Calculated properties

crystal  case  theory  remark  result
isolated slab with 6 metal-atom layers built from bulk P21/c Hf0.5Zr0.5O2 in the (-111) orientation  Hf and Zr in alternate planes, 2×1 cell, bare, doped with 2 Y for Hf and 1 O vacancy per 88 Å² cell, dopants in the second cation layer  one-shot HSE06 on r2SCAN+rVV10 orbitals and geometries  not checked against measurements; includes a move of the O vacancy to the surface; the k-mesh can miss a band edge  ionization potential (IP) at the face nearest the dopants 7.25 eV; ionization potential on the side away from the dopants 7.58 eV; electron affinity χ on the dopant side 2.08 eV; χ (surface far from the dopants) 2.41 eV; calculated E_gap (counting any surface states) 5.17 eV
p(2×2)-O/Ir(111) (0.25 ML, fcc hollow)  C atom (bonded to 3 H and Si; C-Si 1.91 Å) of intact adsorbed SiMe3(NHSiMe3), coverage 0.98 per nm²  PBEsol ΔSCF on r2SCAN+rVV10 geometries  not checked against measurements  core-level C 1s binding-energy shift (relative to C bonded to 3 H and Si in gaseous SiMe3(NHSiMe3), 1.87 Å from its heavy neighbour, after adding the adsorbate-free surface's work function) -0.81 eV
amorphous Ga-Zn oxide (Ga:Zn = 1:5)  O atom (bonded to 4 Zn; 3.99 Å from the defect) at interstitial H (charge +1; as a hydroxyl; nearest metals Zn at 2.5 Å, Zn at 2.5 Å, Ga at 2.7 Å, Zn at 2.9 Å and Zn at 3.3 Å)  r²SCAN  not checked against measurements; a learned potential made the glass; without the cell's charged background, about 0.2 eV higher per unit of positive charge; with the core hole its sign may differ  initial-state oxygen 1s core-electron binding energy minus its mean value in the film without defects 0.42 eV; O 1s BE shift (initial state only, same atom, defective minus pristine) 0.09 eV
RhH(PF3)4 adsorbed on PF3-precovered Rh(111) with 1.9 PF3 per nm²  1.57 nm² cell  r2SCAN+rVV10//rev-vdW-DF2  the same calculation in rev-vdW-DF2 missed its lab check on clean surfaces; the slab's lower magnetic state isn't used; it binds differently on the clean surface  adsorption energy relative to that on the clean surface (positive = destabilized) -0.80 eV
amorphous Ga-Zn oxide (Ga:Zn = 1:1)  O atom (bonded to 2 Ga and 1 Zn at 1.85 to 1.96 Å), defect-free, quenched sample 4  r2SCAN with semicore states  such values missed their lab check; a learned potential made the glass  ¹⁷O QCC (C_Q) 5.81 MHz
SiHCl3 on Si-terminated NbSi2(10-12) with a preadsorbed CH3 density of 7.8 × 10¹⁴ cm⁻²  1.53 nm² cell  rev-vdW-DF2  the surface itself rearranges; may include a further rebuilding of the surface  Bader charge on the adsorbate (net) -0.02 e; adsorption-induced work function change 0.19 eV; highest-frequency harmonic mode of the adsorbate 2204 cm⁻¹
(Mg, Hf)-codoped w-AlN with Mg on 16.7% and Hf on 16.7% of cation sites  (0001) film at +1% biaxial strain, one quasi-random Al32Mg8Hf8N48 cell, lowest unconstrained path found for polarization reversal in 48 formula units  r2SCAN+rVV10  not checked against measurements  transition-state energy for polarization switching, relative to the initial polar state 58.7 meV per formula unit
thermal ALD of Mo5Si3 on Si-terminated Mo5Si3(110) from MoCl5, then SiH3N(CH3)2  doses: 10 Pa for 2 s then 100 Pa for 10 s, with 5 s purges  a mean-field microkinetic model on RPBE//rev-vdW-DF2 (worse than guessing on published processes)  this model missed its lab check; some by-products' volatility is assumed; saturation is unsure, as dense layers rebuild the surface; no growth of Mo5Si3; that may be false, as this functional puts deposition too far uphill  net areal density of Mo atoms added per cycle at 100 °C 0.00 atoms/nm²; net areal density of Si atoms added per cycle at 100 °C 0.00 atoms/nm²; net areal density of Mo atoms added per cycle at 200 °C 0.00 atoms/nm²; net areal density of Si atoms added per cycle at 200 °C 0.00 atoms/nm²
4H-CSi  carbon–magnesium defect pair (C_i–Mg_Si), on the quasi-cubic site of Si, net spin 0 μB at charge 0 and 1 μB at charge -1  HSE06  such energies were too low in their lab check  classical (Franck-Condon) emission energy for radiative electron capture at charge 0 0.53 eV; vertical photoionisation energy for electron release from charge state -1 2.00 eV; classical (Franck-Condon) emission energy for radiative hole capture at charge -1 1.14 eV; E_abs for hole photoemission to the valence band from q = 0 (vertical) 2.61 eV
clean anatase TiO2(101) surface  C atom (bonded to 3 H and C; one of 3 alike) of intact adsorbed AlEt3, coverage 0.86 per nm²  PBEsol ΔSCF on r2SCAN+rVV10 geometries  its lab check passed, but had no case like this; at best metastable, as a reacted form is lower  C 1s binding energy (referenced to the vacuum level of the adsorbate-free surface, calibrated to one measured line) 289.48 eV
c-BN  carbon substitutional on nitrogen, net spin 1 μB at charge 0 and 0 μB at charge -1  DD-r2SCAN  -  acceptor ionization energy (-/0) 1.39 eV; (-/0) defect level below the bottom of the conduction band 5.29 eV
Zn2SnO4 (P4122) with 6.25% of the Zn sites occupied by Sb (1.5×10²¹ cm⁻³)  periodic array of neutral dopants, site beside 4 O, at the undoped r2SCAN lattice, site symmetry 2, no spin-orbit coupling  r²SCAN  not checked against measurements  v_doped/v_undoped (band velocity at the Fermi surface, supercell folding corrected) 0.87; unfolded spectral weight at the Fermi level 79 %; Sb-projected weight of the band at E_F 6.0 %; projected weight of the undoped band on the atom to be replaced, at the Fermi surface 1.9 %